{"formula": "dissociative ionization of gaseous Fe(C2H4)(CO)3 by electron impact to give Fe(C2H4)(CO)2 + CO⁺ + 2 e⁻", "xc": "B2GP-PLYP-D3(BJ)//ωB97X-D3(BJ)", "remark": "not checked against measurements; a ground state's spin is unsure; spin-contaminated", "thermochemical reaction threshold ΔE(0 K) [eV]": 15.56}
{"formula": "gas-phase dissociative electron attachment e⁻ + BMe2(iPr) → BMe2⁻ + iPr", "xc": "r2SCAN-D4//ωB97X-D3(BJ)", "remark": "not checked against measurements", "thermochemical reaction threshold ΔE(0 K) [eV]": 3.83}
{"formula": "gas-phase ion-pair formation e⁻ + Rh(acac)(chd) → Rh(chd)⁺ + acac⁻ + e⁻", "case": "acac: acetylacetonato, chd: 1,3-cyclohexadiene", "xc": "PBE0-D3(BJ)//ωB97X-D3(BJ)", "remark": "not checked against measurements", "thermochemical reaction threshold ΔE(0 K) [eV]": 7.53}
{"formula": "gas-phase dissociative ionization e⁻ + SnMe4 → SnMe3 + CH3⁺ + 2 e⁻", "xc": "ωB97M-V//ωB97X-D3(BJ)", "remark": "not checked against measurements", "thermochemical reaction threshold ΔE(0 K) [eV]": 12.73}
{"formula": "NO2⁻ formation by electron attachment to gas-phase ClNO2 with loss of a neutral chlorine atom", "xc": "CCSD(T)//ωB97X-D3(BJ)", "remark": "not checked against measurements", "thermochemical reaction threshold ΔE(0 K) [eV]": -0.86}
{"formula": "the gas-phase ion-pair formation e⁻ + RhOBr → RhBr⁺ + O⁻ + e⁻", "xc": "ωB97M-V//ωB97X-D3(BJ)", "remark": "not checked against measurements; unsure, as CCSD(T) disagrees", "thermochemical reaction threshold ΔE(0 K) [eV]": 10.80}
{"formula": "Si(SiH3)⁻ formation by electron attachment to gas-phase Si(SiH3)Cl with loss of a neutral chlorine atom", "xc": "PBE0-D3(BJ)//ωB97X-D3(BJ)", "remark": "not checked against measurements", "thermochemical reaction threshold ΔE(0 K) [eV]": 2.44}
{"formula": "the gas-phase dissociative ionization e⁻ + WI → W⁺ + I + 2 e⁻", "xc": "B2GP-PLYP-D3(BJ)//ωB97X-D3(BJ)", "remark": "not checked against measurements; includes a large, rough spin-orbit shift", "thermochemical reaction threshold ΔE(0 K) [eV]": 10.63}
{"formula": "the gas-phase dissociative electron attachment e⁻ + TaF4(OH) → TaF3(OH) + F⁻", "xc": "PBE0-D3(BJ)//ωB97X-D3(BJ)", "remark": "not checked against measurements", "thermochemical reaction threshold ΔE(0 K) [eV]": 2.68}
{"formula": "the gas-phase dissociative ionization e⁻ + Mo(EtCp)(CO)2(NO) → Mo(EtCp)(CO)(NO) + CO⁺ + 2 e⁻", "xc": "ωB97M-V//ωB97X-D3(BJ)", "remark": "not checked against measurements", "thermochemical reaction threshold ΔE(0 K) [eV]": 16.24}
{"formula": "gas-phase dissociative electron attachment e⁻ + CH2Ph → Ph + CH2⁻", "case": "parent molecule: benzyl radical", "xc": "r2SCAN-D4//ωB97X-D3(BJ)", "remark": "not checked against measurements", "thermochemical reaction threshold ΔE(0 K) [eV]": 4.53}
{"formula": "gas-phase dissociative ionization e⁻ + AlMe(NH2) → Al(NH2) + CH3⁺ + 2 e⁻", "xc": "B2GP-PLYP-D3(BJ)//ωB97X-D3(BJ)", "remark": "not checked against measurements", "thermochemical reaction threshold ΔE(0 K) [eV]": 11.42}
{"formula": "gas-phase dissociative ionization e⁻ + SnCl4(NCMe) → SnCl3(NCMe)⁺ + Cl + 2 e⁻", "case": "NCMe: acetonitrile", "xc": "PBE0-D3(BJ)//ωB97X-D3(BJ)", "remark": "not checked against measurements", "thermochemical reaction threshold ΔE(0 K) [eV]": 10.09}
{"formula": "the gas-phase ion-pair formation e⁻ + SiMe2I → SiMe2⁺ + I⁻ + e⁻", "xc": "PBE0-D3(BJ)//ωB97X-D3(BJ)", "remark": "not checked against measurements", "thermochemical reaction threshold ΔE(0 K) [eV]": 7.19}
{"formula": "PHF⁻ formation by electron attachment to gas-phase PHF2 with loss of a neutral fluorine atom", "xc": "r2SCAN-D4//ωB97X-D3(BJ)", "remark": "not checked against measurements", "thermochemical reaction threshold ΔE(0 K) [eV]": 4.18}
{"formula": "the gas-phase dissociative electron attachment e⁻ + dmap → (CH3)2NCH2CHO + CH3⁻", "case": "parent molecule: 1-dimethylamino-2-propoxyl radical", "xc": "PBE0-D3(BJ)//ωB97X-D3(BJ)", "remark": "not checked against measurements", "thermochemical reaction threshold ΔE(0 K) [eV]": 0.71}
{"formula": "the gas-phase dissociative ionization e⁻ + CH3CHFCH3 → CH3CHFCH2⁺ (rearranged) + H + 2 e⁻", "case": "parent molecule: 2-fluoropropane", "xc": "PBE0-D3(BJ)//ωB97X-D3(BJ)", "thermochemical reaction threshold ΔE(0 K) [eV]": 11.03}
{"formula": "the gas-phase dissociative electron attachment e⁻ + SnMe2F2 → SnMeF2 + CH3⁻", "xc": "ωB97M-V//ωB97X-D3(BJ)", "remark": "not checked against measurements", "thermochemical reaction threshold ΔE(0 K) [eV]": 2.90}
{"formula": "the gas-phase dissociative ionization e⁻ + GeH3Ph → GeH2Ph + H⁺ + 2 e⁻", "xc": "ωB97M-V//ωB97X-D3(BJ)", "remark": "not checked against measurements", "thermochemical reaction threshold ΔE(0 K) [eV]": 16.94}
{"formula": "the gas-phase dissociative ionization e⁻ + BF3(OMe2) → BF3 + Me2O⁺ + 2 e⁻", "xc": "r2SCAN-D4//ωB97X-D3(BJ)", "remark": "not checked against measurements", "thermochemical reaction threshold ΔE(0 K) [eV]": 10.07}
{"formula": "the gas-phase ion-pair formation e⁻ + OsF2 → OsF⁺ + F⁻ + e⁻", "xc": "ωB97M-V//ωB97X-D3(BJ)", "remark": "not checked against measurements", "thermochemical reaction threshold ΔE(0 K) [eV]": 10.75}
{"formula": "CF2CI⁻ formation by electron attachment to gas-phase C2F3I with loss of a neutral fluorine atom", "case": "parent molecule: trifluoroiodoethylene", "xc": "ωB97M-V//ωB97X-D3(BJ)", "remark": "not checked against measurements", "thermochemical reaction threshold ΔE(0 K) [eV]": 2.33}
{"formula": "the gas-phase dissociative ionization e⁻ + HONO → N(OH) + O⁺ + 2 e⁻", "case": "parent molecule: nitrous acid", "xc": "ωB97M-V//ωB97X-D3(BJ)", "thermochemical reaction threshold ΔE(0 K) [eV]": 19.27}
{"formula": "process e⁻ + GeH2(OH) → GeH2⁻ + OH (DEA, gas phase)", "xc": "r2SCAN-D4//ωB97X-D3(BJ)", "remark": "not checked against measurements", "thermochemical reaction threshold ΔE(0 K) [eV]": 2.00}
{"formula": "gas-phase dissociative ionization e⁻ + SiCpMe → SiCp⁺ + CH3 + 2 e⁻", "xc": "r2SCAN-D4//ωB97X-D3(BJ)", "remark": "not checked against measurements", "thermochemical reaction threshold ΔE(0 K) [eV]": 7.79}
{"formula": "gas-phase dissociative electron attachment e⁻ + iPrNH2 → NHiPr⁻ + H", "case": "parent molecule: isopropylamine", "xc": "B2GP-PLYP-D3(BJ)//ωB97X-D3(BJ)", "remark": "not checked against measurements", "thermochemical reaction threshold ΔE(0 K) [eV]": 3.47}
{"formula": "gas-phase dissociative ionization e⁻ + InMe2(NCO) → InMe(NCO)⁺ + CH3 + 2 e⁻", "xc": "r2SCAN-D4//ωB97X-D3(BJ)", "remark": "not checked against measurements", "thermochemical reaction threshold ΔE(0 K) [eV]": 9.44}
{"formula": "ReOCl2⁻ formation by electron attachment to gas-phase ReOCl3 with loss of a neutral chlorine atom", "xc": "PBE0-D3(BJ)//ωB97X-D3(BJ)", "remark": "not checked against measurements", "thermochemical reaction threshold ΔE(0 K) [eV]": 1.37}
{"formula": "the gas-phase dissociative electron attachment e⁻ + InFI2 → InI2 + F⁻", "xc": "PBE0-D3(BJ)//ωB97X-D3(BJ)", "remark": "not checked against measurements", "thermochemical reaction threshold ΔE(0 K) [eV]": 1.05}
{"formula": "gas-phase DEA reaction ZrF4(NH3) + e⁻ → ZrF3(NH3) + F⁻", "xc": "PBE0-D3(BJ)//ωB97X-D3(BJ)", "remark": "not checked against measurements", "thermochemical reaction threshold ΔE(0 K) [eV]": 3.39}
{"formula": "the gas-phase dissociative electron attachment e⁻ + NbBr4 → NbBr3⁻ + Br", "xc": "ωB97M-V//ωB97X-D3(BJ)", "remark": "not checked against measurements", "thermochemical reaction threshold ΔE(0 K) [eV]": 0.94}
{"formula": "appearance of Br⁺ from gaseous NBr2 under electron impact (co-products: NBr + 2 e⁻)", "xc": "PBE0-D3(BJ)//ωB97X-D3(BJ)", "remark": "not checked against measurements", "thermochemical reaction threshold ΔE(0 K) [eV]": 13.37}